First-principles data

With DFT-PBEsol, we obtain for germanium ditelluride (No. 92) a lowest optical phonon at the zone centre (negative if imaginary) of 27.59 cm⁻¹. With PET-OMat-S+D3(BJ) (machine-learned potential), we obtain for Cd4Zn3S5Te2 (No. 160) a lowest optical phonon at the zone centre (negative if imaginary) of 16.20 cm⁻¹. Calculations on La2Cd4Zn2GaSn (No. 21) with MS1 yield an energy of formation of -0.36 eV per atom. With PET-OMat-S (machine-learned potential), we obtain for In5P2As3 (No. 119) an energy of formation of -0.23 eV per atom.